{"formula": "monoclinic Mo2W", "sg": "C2/m, no. 12", "case": "-2% isotropic strain within the (001) plane", "xc": "PET-OMAD-S (machine-learned potential)", "E_strained − E_unstrained [meV/atom]": 16.37, "average in-plane stress (tensile positive) [GPa]": -8.816}
{"formula": "trigonal TiSiC2", "sg": "P3m1, no. 156", "case": "ε = -2.4% along [1-100], all other strain components zero", "xc": "DFT (PBE)", "E_strained − E_unstrained [meV/atom]": 7.309, "tension-positive uniaxial stress [GPa]": -8.243}
{"formula": "GeSiO4", "sg": "C2", "case": "-2.4% biaxial strain in the (001) plane", "xc": "rigid-ion Morse (force field)", "E_strained − E_unstrained [meV/atom]": 5.601, "average in-plane stress (tensile positive) [GPa]": -1.732}
{"formula": "monoclinic HfO2", "sg": "P21/c", "case": "-1% uniaxial strain along [001]", "xc": "PET-MAD-S 1.6 (machine-learned potential)", "E_strained − E_unstrained [meV/atom]": 0.837, "tension-positive uniaxial stress [GPa]": -2.199}
{"formula": "orthorhombic ordered Sn0.5Si0.5O2", "sg": "Cmmm, no. 65", "case": "[100] axis strained uniaxially by -1.6%", "xc": "DFT (r2SCAN)", "E_strained − E_unstrained [meV/atom]": 3.706, "tension-positive uniaxial stress [GPa]": -7.228}
{"formula": "hexagonal Cd2MgS3", "sg": "P63mc, no. 186", "case": "+1% isotropic strain within the (10-10) plane", "xc": "PET-MAD-S 1.6 (machine-learned potential)", "E_strained − E_unstrained [meV/atom]": 1.265, "average in-plane stress (tensile positive) [GPa]": 0.801}
{"formula": "trigonal Al2NP", "sg": "P3m1, no. 156", "case": "(0001)-plane biaxial strain: +2.4%, cell clamped out of plane", "xc": "PET-OMat-S (machine-learned potential)", "E_strained − E_unstrained [meV/atom]": 12.75, "average in-plane stress (tensile positive) [GPa]": 5.239}
{"formula": "rhombohedral ordered LiTa0.5Nb0.5O3", "sg": "R3, no. 146", "case": "[11-20] axis strained uniaxially by -1.5%", "xc": "MACE-MPA-0 (machine-learned potential)", "E_strained − E_unstrained [meV/atom]": 1.347, "tension-positive uniaxial stress [GPa]": -2.637}
{"formula": "monoclinic In6As5Sb", "sg": "Pm, no. 6", "case": "under +4.5% shear between [010] and [100]", "xc": "PET-MAD-S 1.6 (machine-learned potential)", "E_strained − E_unstrained [meV/atom]": 4.843, "shear stress τ [GPa]": 1.196}
{"formula": "Cu2Al3", "sg": "P-3m1", "case": "-0.8% biaxial strain in the (0001) plane", "xc": "PET-OMat-S (machine-learned potential)", "E_strained − E_unstrained [meV/atom]": 1.366, "average in-plane stress (tensile positive) [GPa]": -1.876}
{"formula": "2H-SiC", "sg": "P63mc, no. 186", "case": "-0.5% isotropic strain within the (0001) plane", "xc": "DFT-LDA", "E_strained − E_unstrained [meV/atom]": 0.988, "average in-plane stress (tensile positive) [GPa]": -3.169}
{"formula": "chalcopyrite InAgSe2", "case": "+2% isotropic strain within the (001) plane", "xc": "PET-OMat-S (machine-learned potential)", "E_strained − E_unstrained [meV/atom]": 2.887, "average in-plane stress (tensile positive) [GPa]": 0.767}
{"formula": "tetragonal SnTiBa2O6", "sg": "P4/mmm, no. 123", "case": "+1% isotropic strain within the (001) plane", "xc": "PET-OMAD-S (machine-learned potential)", "E_strained − E_unstrained [meV/atom]": 2.537, "average in-plane stress (tensile positive) [GPa]": 2.998}
{"formula": "ZrAl", "sg": "P4/mmm", "case": "+0.8% uniaxial strain along [001]", "xc": "MACE-MPA-0 (machine-learned potential)", "E_strained − E_unstrained [meV/atom]": 0.501, "tension-positive uniaxial stress [GPa]": 1.057}
{"formula": "tetragonal Ga2S2Te", "sg": "I41md, no. 109", "case": "(001)-plane biaxial strain: +2.4%, cell clamped out of plane", "xc": "PET-OMat-S+D3(BJ) (machine-learned potential)", "E_strained − E_unstrained [meV/atom]": 6.063, "average in-plane stress (tensile positive) [GPa]": 1.492}
{"formula": "rhombohedral GeBiSbTe4", "sg": "R3m, no. 160", "case": "-1% isotropic strain within the (0001) plane", "xc": "DFT (PBEsol)", "E_strained − E_unstrained [meV/atom]": 1.073, "average in-plane stress (tensile positive) [GPa]": -0.487}